r2SCAN+rVV10 run on Fm-3m Co2MnGe(111) on R-3m TlErS2(0001) (remark: this method failed a lab check: work of separation) finished: work of separation (WoS) = 1.23 J/m²
r2SCAN+rVV10 run on rhombohedral CaCO3(0001) with a tetragonal GeO2(101) overlayer finished: work of separation (WoS) = 1.45 J/m², shortest distance across the interface = 1.93 Å, interface dipole Δ = 1.02 eV
r2SCAN+rVV10 run on trigonal Ce2N2Se(01-11) with a rhombohedral Ba2NF(10-14) overlayer finished: work of separation (WoS) = 0.94 J/m², shortest distance across the interface = 2.23 Å, interface dipole Δ = -2.26 eV
r2SCAN+rVV10 run on monoclinic Zn2V2O7(021) with a cubic CeO2(110) overlayer finished: work of separation (WoS) = 1.14 J/m², shortest distance across the interface = 2.00 Å, interface dipole Δ = -2.88 eV
r2SCAN+rVV10 run on I4/mmm In(110) on C2/c BiO2(11-1) (remark: this method failed a lab check: work of separation) finished: work of separation (WoS) = 2.60 J/m²
r2SCAN+rVV10 run on perovskite GdScO3(100) with a L12 VIr3(110) overlayer (remark: this method failed a lab check: work of separation) finished: work of separation (WoS) = 2.59 J/m²
r2SCAN+rVV10 run on triclinic In4Sn3O12(01-1) with a tetragonal CoSn2(101) overlayer (remark: this method failed a lab check: work of separation) finished: work of separation (WoS) = 1.11 J/m²
r2SCAN+rVV10 run on scheelite CaWO4(001) with a c-BN(100) overlayer finished: work of separation (WoS) = 2.54 J/m², shortest distance across the interface = 1.50 Å, interface dipole Δ = 2.75 eV
r2SCAN+rVV10 run on hexagonal InGaO3(0001) with an orthorhombic LaYO3(110) overlayer finished: work of separation (WoS) = 3.02 J/m², shortest distance across the interface = 1.82 Å, interface dipole Δ = -2.16 eV
r2SCAN+rVV10 run on Pm-3m PrMg(111) on R-3m Bi2Se3(0001) (remark: this method failed a lab check: work of separation) finished: work of separation (WoS) = 2.95 J/m²
r2SCAN+rVV10 run on R-3m PtCoO2(01-12) on Pca21 CoAsS(120) (remark: this method failed a lab check: work of separation) finished: work of separation (WoS) = 1.29 J/m²
r2SCAN+rVV10 run on tetragonal InGaSb2(100) [zincblende (110)] with a monoclinic Pt5Se4(001) overlayer (remark: this method failed a lab check: work of separation) finished: work of separation (WoS) = 0.97 J/m²